Formula  Space group  Theory  Remark  Enthalpy of formation [eV per atom]  observed
CsF2O2  #12  PBEsol  -  -1.09  -
CaO3SSr3  #38  MS-PBEl  -  -2.47  -
AlHfNiPt  #216  TPSS  -  -0.82  -
RbK2OCl  P4/mbm  LDA  -  -1.59  -
B2BaIr3  #191  PET-OMat-S (machine-learned potential)  -  -0.32  -
As2O5Si  #36  HSE06  -  -1.77  -
AuCsTe2Zn  #67  vdW-DF-cx  -  -0.53  -
BiCdNaSr  #216  HSE06  -  -0.52  -
CuGa2Pd  #123  PBEsol  -  -0.32  -
Ti2Ru  I4/mmm  optB88-vdW  doubtful: it includes the strain energy of another functional's geometry  -0.54  -
Ta2C  P-31m  AM05  doubtful: it includes the strain energy of another functional's geometry  -0.64  Ta2C (cph metal sublattice): formation enthalpy = -0.72 eV/atom (298 K)
AsMg2PSe6  #146  MACE-MPA-0+D3(BJ) (machine-learned potential)  -  -0.58  -
AlAs5Ga2In2  #160  PET-OMat-S (machine-learned potential)  -  -0.30  -
B4GaP5  #160  PBEsol  -  -0.27  -
Fe2GeSiY  #107  PET-OMat-S (machine-learned potential)  -  -0.58  -
ZnGePAs  R3m  PET-OMat-S (machine-learned potential)  -  -0.16  -
Be3HgS2Te2  #156  SevenNet-l3i5 (machine-learned potential)  doubtful: it relaxed to a cell whose proportions differ from the given one's by over 8%  -0.49  -
HfO4Sn  #65  r2SCAN  -  -2.81  -
AsP2Sc6Se3  #12  r2SCAN  -  -1.80  -
HfN2OTi  #107  r2SCAN  -  -2.28  -
LaGe2Al2  I4/mmm  PBEsol  -  -0.45  -
SSe3SnZn3  #156  PBEsol  -  -0.54  -
Ba4Cl5Sb  #71  r2SCAN  -  -2.50  -
AuCdSr2  #38  r2SCAN+SOC  -  -0.56  -